Calculated properties

SnZrBr8 (No. 3) by HSE06+D3 → lowest optical phonon at the zone centre (negative if imaginary) 23.64 cm⁻¹
Be2FrBO3F2 (No. 155), (0001) biaxial strain, ε = +2% by r²SCAN → lowest optical phonon at the zone centre (negative if imaginary) 66.02 cm⁻¹, mean electronic relative permittivity 2.311, long-wavelength refractive index (mean over directions) 1.520, birefringence (extraordinary less ordinary index) -0.059
SnCu2Ba (No. 166) by SevenNet-0 (machine-learned potential) → lowest optical phonon at the zone centre (negative if imaginary) 55.04 cm⁻¹
Al3InP2Sb2 (No. 5) by MACE-MPA-0 (machine-learned potential) → lowest optical phonon at the zone centre (negative if imaginary) 73.70 cm⁻¹